Tl2PbGeBr6 (R3)
functional: SevenNet-l3i5 (machine-learned potential)
energy of formation: -0.88 eV/atom

BaPt2Sn2 (I4/mmm, tetragonal)
functional: SevenNet-l3i5 (machine-learned potential)
energy of formation: -0.77 eV/atom